Simulation summary

| crystal | space group | system | functional | remark | magnetic moment [μB/atom] |
|---|---|---|---|---|---|
| Cr2Se2ClI | Pmm2, No. 25 | under biaxial strain of +3% in the (001) plane, other dimensions fixed | HSE12s | - | 1.00 |
| MgCo2F6 | P-31m | - | mTASK | - | 0.67 |
| Re7Fe | Fm-3m, No. 225 | - | r2SCAN meta-GGA | - | 0.19 |
| SrCuCrS3 | P21/m, No. 11 | moments aligned in the same direction | GGA-PBEsol | - | 0.50 |
| CoAg2CuSn2 | Immm, No. 71 | - | MS-PBEl | not the ground state | 0.21 |
| AlB2-type CrB2 | - | uniaxially strained by -0.5% along [0001] | DFT-LDA | - | 0.00 |
| Fe4CoAl2 | R-3m, No. 166 | at a pressure of 6 GPa | r2SCAN meta-GGA | - | 1.49 |
| Fe2Pt5Ni2Si | P4/mmm, No. 123 | - | r2SCAN meta-GGA | - | 0.93 |
| UCo5Si3 | P4/mmm | +1.5% biaxial strain in the (001) plane | r2SCAN meta-GGA | doubtful | 0.45 |
| UCoP2 | P4/nmm | - | LDA+SOC | - | 0.21 |
| Co3CuAl4 | Pmmm, No. 47 | lattice parameters set to Rh3CuAl4 values | vdW-DF-cx | - | 0.12 |
| KReF6 | Fm-3m, No. 225 | +3% uniaxial deformation along [110], cell otherwise fixed | WC | - | 0.25 |
| Zr5PtFe4 | P4/mmm, No. 123 | ferromagnetic | rMS-RPBEl | - | 0.20 |
| Sr3MnFeO7 | Cmmm, No. 65 | - | GGA-PBEsol | - | 0.56 |
| PuGa | P4/mmm, No. 123 | - | DFT-LDA | not the ground state | 2.48 |
| CrPd5Te | P4/mmm, No. 123 | at a pressure of 8 GPa | HSE06 hybrid DFT | - | 0.00 |
| CeAg3As2 | P-3m1, No. 164 | - | rMS-RPBEl | - | 0.16 |
| BaVBr6 | R-3, No. 148 | - | GAM | doubtful: it relaxed to a cell whose proportions differ from the given one's by over 8% | 0.12 |
| MnIrCoAl | P4/nmm, No. 129 | uniaxially strained by +1.6% along [001] | MS-B86bl | - | 1.08 |
| Ti3Cu | Pm-3m, No. 221 | lattice parameters set to Zr3Cu values | GGA-PBEsol | - | 0.08 |
| SnB2VO6 | R-3, No. 148 | - | HSE06 hybrid DFT | - | 0.10 |
| Mn3Fe3Pt2Ni2 | P4mm, No. 99 | - | r2SCAN meta-GGA | - | 2.16 |
| TaFeCo4 | F-43m, No. 216 | - | SCAN+rVV10 | - | 1.39 |
| Nb2MoCo | P4/mmm, No. 123 | - | PBEsol+SOC | - | 0.21 |